Crystal; Symmetry; System; Method; Result; expt.
AlPt2Fe2; C2/m; -; GGA-PBEsol; "density 13.15 g/cm³; mean distance to the nearest neighbour 2.560 Å; lattice constant a 8.246 Å; lattice constant b 3.731 Å; lattice constant c 5.773 Å; β of the conventional cell 131.2 °"; -
Ta3Ti2; C2/m; -; r²SCAN; "density 11.98 g/cm³; mean distance to the nearest neighbour 2.801 Å; lattice constant a 13.44 Å; lattice constant b 4.660 Å; lattice constant c 2.840 Å; β of the conventional cell 95.71 °"; -
AsSBr; P6_3mc; -; rev-vdW-DF2; "density 4.241 g/cm³; mean distance to the nearest neighbour 2.616 Å; lattice constant a 3.694 Å; lattice constant c 12.38 Å; mean distance from the S site to its 3 nearest neighbours 2.511 Å"; -
SnGeS4; I-4; -; r²SCAN; "density 3.335 g/cm³; mean distance to the nearest neighbour 2.254 Å; mean distance from Ge to its 4 nearest neighbours 2.222 Å; mean distance from Sn to its 4 nearest neighbours 2.419 Å"; -
Pd4GeSi; P4/mmm; -; GGA-PBEsol; "density 9.325 g/cm³; mean distance to the nearest neighbour 2.458 Å; lattice constant a 3.944 Å; lattice constant c 6.026 Å; mean distance from the Pd site to its 4 nearest neighbours 2.482 Å"; -
SrHe2TiF6; Fm-3m; -; r²SCAN; "density 2.711 g/cm³; mean distance to the nearest neighbour 2.161 Å; lattice constant a 8.576 Å; mean distance from the Sr site to its 6 nearest neighbours 2.417 Å"; -
InAlNa4I6; C2/m; -; r²SCAN; "density 3.819 g/cm³; mean distance to the nearest neighbour 3.229 Å; lattice constant a 8.089 Å; lattice constant b 14.09 Å; lattice constant c 8.085 Å; β of the conventional cell 110.1 °"; -
MoTi4Nb3; P4/mmm; -; r²SCAN; "density 6.912 g/cm³; mean distance to the nearest neighbour 2.777 Å; lattice constant a 3.183 Å; lattice constant c 13.43 Å; mean distance from the Ti site to its first shell of neighbours 2.918 Å"; -
CdHg4Se2STe2; Cm; -; r²SCAN; "density 7.298 g/cm³; mean distance to the nearest neighbour 2.660 Å; lattice constant a 14.76 Å; lattice constant b 4.461 Å; lattice constant c 10.86 Å; β of the conventional cell 120.1 °"; -
LuAlO3; P21/m; -; HSE; "density 6.407 g/cm³; mean distance to the nearest neighbour 1.877 Å; lattice constant a 5.325 Å; lattice constant b 3.420 Å; lattice constant c 7.516 Å; β of the conventional cell 108.8 °"; LuAlO3 (perovskite, Pnma): density = 8.34 g/cm³ (single crystal)
MgB2GeN4; I-42m; -; r²SCAN; "density 4.281 g/cm³; mean distance to the nearest neighbour 1.713 Å; lattice constant a 4.014 Å; lattice constant c 8.406 Å; mean distance from the B site to its 4 nearest neighbours 1.651 Å"; -
ScGaInP3; P6_3mc; -; r²SCAN; "density 3.701 g/cm³; mean distance to the nearest neighbour 2.464 Å; lattice constant a 4.065 Å; lattice constant c 20.21 Å; mean distance from the Sc site to its 4 nearest neighbours 2.543 Å"; -
AuCu3Ag4Sb4; I-42m; -; r²SCAN; "density 9.276 g/cm³; mean distance to the nearest neighbour 2.757 Å; lattice constant a 6.028 Å; lattice constant c 12.87 Å; mean distance from Cu to its 12 nearest neighbours 2.855 Å; mean distance from Au to its 12 nearest neighbours 2.897 Å"; -
BeHg5Se2Te4; P3m1; -; r²SCAN; "density 7.423 g/cm³; mean distance to the nearest neighbour 2.658 Å; lattice constant a 4.446 Å; lattice constant c 21.96 Å; mean distance from the Be site to its 4 nearest neighbours 2.594 Å"; -
barium sulfide (BaS); R3m; -; r²SCAN; "density 4.269 g/cm³; mean distance to the nearest neighbour 3.196 Å; lattice constant a 4.432 Å; lattice constant c 23.23 Å; mean distance from the Ba site to its 6 nearest neighbours 3.209 Å"; BaS (cubic, Fm-3m): density = 4.25 g/cm³ (298 K)
BaMgTiSe4; P4/nbm; -; r²SCAN; "density 3.943 g/cm³; mean distance to the nearest neighbour 2.573 Å; lattice constant a 8.260 Å; lattice constant c 6.485 Å; mean distance from the Mg site to its 4 nearest neighbours 2.582 Å"; -
PbAsO2I; Cmcm; -; r²SCAN; "density 6.936 g/cm³; mean distance to the nearest neighbour 2.351 Å; lattice constant a 5.757 Å; lattice constant b 13.89 Å; lattice constant c 5.283 Å; mean distance from As to its 4 nearest neighbours 1.954 Å"; -
TaSi4C5; Cm; -; GGA-PBEsol; "density 5.363 g/cm³; mean distance to the nearest neighbour 1.770 Å; lattice constant a 9.651 Å; lattice constant b 2.915 Å; lattice constant c 8.296 Å; β of the conventional cell 110.3 °"; -
Bi2Li5Rb; P3m1; -; HSE; "density 4.091 g/cm³; mean distance to the nearest neighbour 2.855 Å; lattice constant a 4.834 Å; lattice constant c 10.79 Å; mean distance from the Rb site to its 11 nearest neighbours 3.894 Å"; -
BeO2; Pa-3; -1% biaxial strain in the (001) plane; r²SCAN; "density 3.523 g/cm³; mean distance to the nearest neighbour 1.568 Å; shortest distance from Be to its first shell of neighbours 1.796 Å; longest distance from Be to its first shell of neighbours 1.838 Å; strain normal to the (001) plane 0.902 %"; -
Ag2NaCsSe2; P-3m1; -; HSE; "density 5.385 g/cm³; mean distance to the nearest neighbour 2.910 Å; lattice constant a 4.579 Å; lattice constant c 8.994 Å; mean distance from the Cs site to its 12 nearest neighbours 3.818 Å"; -
TiMo2S4Se2; P-3m1; -; rVV10; "density 4.939 g/cm³; mean distance to the nearest neighbour 2.475 Å; lattice constant a 3.357 Å; lattice constant c 18.12 Å; mean distance from the Mo site to its 6 nearest neighbours 2.525 Å"; -
SnCdSeTe; P4mm; -; GGA-PBEsol; "density 6.744 g/cm³; mean distance to the nearest neighbour 2.850 Å; lattice constant a 4.162 Å; lattice constant c 6.221 Å; mean distance from the Cd site to its 3 nearest neighbours 2.899 Å"; -
W5MoNb4Ta2; Cm; -; r²SCAN; "density 14.45 g/cm³; mean distance to the nearest neighbour 2.778 Å; lattice constant a 5.606 Å; lattice constant b 9.087 Å; lattice constant c 8.370 Å; β of the conventional cell 109.6 °"; -